DFT results

## Ti4V5MnFe14Si8 in F-43m, double counting: fixed, bands: r2scan, kelvin: 600
r2SCAN+DMFT at 600 K with a fixed double counting results
remark: with mostly assumed scattering
thermoelectric power factor S²σ of the paramagnetic phase at 600 K from DMFT: 6.2 μW/(cm K²)
κel (DMFT, PM phase, T = 600 K): 3.1 W/m-K

## MnGe5Te6Se in #160, u: 8.5, double counting: fixed, bands: r2scan, kelvin: 600
r2SCAN+DMFT at 600 K with U = 8.5 eV and a fixed double counting results
remark: with mostly assumed scattering
thermoelectric power factor S²σ of the paramagnetic phase at 600 K from DMFT: 3.7 μW/(cm K²)
κel (DMFT, PM phase, T = 600 K): 8.3 W/m-K